GaN (wurtzite), Ca content 25% and Hf content 25% of cation sites, unstressed, one Ga24Ca12Hf12N48 SQS, +P to −P along the lowest unconstrained path located, 48 f.u. switched
functional: HSE06 on r2SCAN+rVV10 geometries
calculated band gap (at the transition state): 2.35 eV

amorphous phase of In-Ga-Zn-O with 2:1:1 cation stoichiometry, Ga atom (bonded to 4 O at 1.80 to 1.93 Å) (the higher in coupling of 2 such), defect-free, melt-quenched sample 6
functional: LAK on r2SCAN geometries
remark: such values missed their lab check; a learned potential made the glass
quadrupole coupling C_Q of ⁷¹Ga: 25.1 MHz

wurtzite AlN with Mg on 4.17% of the cation sites and Zr on 4.17% of the cation sites, stress-free, one quasi-random Al44Mg2Zr2N48 cell, single domain
functional: DFT-HSE06
remark: not checked against measurements
piezoelectric constant e33: 1.75 C/m²
piezoelectric constant e31: -0.63 C/m²
piezoelectric constant e15: -0.32 C/m²
piezoelectric constant e31,f of a clamped film: -1.23 C/m²

bimolecular gas-phase addition step HCl + MoO2I2 → MoO(OH)ClI2
functional: CCSD(T)//ωB97X-D3(BJ)
remark: not checked against measurements; part of the path wasn't followed, so the barrier may be higher; its basis overbinds saddles with such heavy atoms, so the barrier is probably too low
activation enthalpy at 298 K (from separated reactants, singlet path): 61.7 kJ/mol

free-standing wurtzite (P6_3mc) AlN(11-20) slab with 5 cation layers, clean slab
functional: one-shot HSE06 on r2SCAN+rVV10 orbitals and geometries
remark: not checked against measurements; the k-mesh can miss a band edge
electron affinity (from the bulk band edge, mean of both faces): 1.33 eV

alpha-Al2O3 [R-3c], Y migration by the vacancy mechanism, path: the lowest for long-range travel, on Al's site, paired with a vacancy of Al, charge -3
functional: DFT-PBEsol
remark: a rival form or path lies close; not checked against measurements
migration volume (positive if pressure raises the barrier): 5.4 Å³
slope of the migration barrier with tensile biaxial strain in the (001) plane: -83 meV/%
slope of the migration barrier with tensile strain under uniaxial stress along [100] (minimum over orientations): -262 meV/%
slope of the migration barrier with tensile strain under uniaxial stress along [100] (maximum over orientations): 105 meV/%

aminated monoclinic HfO2(001), with 3.8 bridging NH2 and 3.8 bridging OH per nm², reaction NH2* + aniline → NHPh* + NH3, 1.06 nm² cell
functional: r2SCAN+rVV10
remark: this method missed its lab check on barriers; the slab has a lower form
activation barrier (from the adsorbed state): 0.89 eV
transition-state energy (relative to the separated reactants): -0.13 eV

gaseous SbCl2I⁺, doublet, cation of: dichloroiodoantimony
functional: ωB97X-D3(BJ)
shortest Sb-Cl distance (center to ligand): 2.266 Å
longest Sb-Cl distance (center to ligand): 2.350 Å
Sb-I distance: 2.769 Å
Cl-Sb-Cl angle: 98 degrees
smallest Cl-Sb-I angle: 71 degrees
largest Cl-Sb-I angle: 97 degrees

AbA AbA-stacked WS2 bilayer at 0° twist, compressed along the stacking direction at 1 GPa, stacking written bottom first, anions in caps
functional: HSE06-D3(BJ) on r2SCAN+rVV10 geometries
remark: not checked against measurements; sensitive to the layer spacing, which this method didn't relax
energy (enthalpy) relative to AbA BcB stacking: 152.90 meV per unit cell

the reaction cyclo[CH(O)CHCHCHCHCH]* + O* → cyclo[CCHCHCH(O)CHCH]* + OH* on Mo(110)
functional: rev-vdW-DF2
remark: not checked against measurements
reaction energy (each species adsorbed separately): 1.18 eV

reaction SiH3SiHSiH3* → SiH3SiH* + SiH3* on Ni-terminated δ-Ni2Si(100) (axes b < a < c)
functional: harmonic transition-state theory on RPBE//rev-vdW-DF2
remark: the barrier may be too low, as DFT didn't follow the whole path; only an estimate, as no saddle converged
log10 of the backward rate constant in s⁻¹ (300 °C, per site at unit coverages): 5.2

GaP, V_{Ga}-V_{P} pair, charge -1, spin 1/2, about Cs symmetry, nucleus: Ga with 4 P at 2.36 to 2.38 Å, 3.75 Å from the atom with the most spin, mean of 2 alike
functional: r2SCAN on HSE06 geometries
remark: this charge is never the stable one; the isotropic part lacks core polarization; in a test radical the isotropic part was over 25% off the all-electron value
isotropic ⁶⁹Ga hyperfine coupling a: 42.0 MHz
axial ⁶⁹Ga hyperfine coupling b (A∥ = a + 2b): 2.90 MHz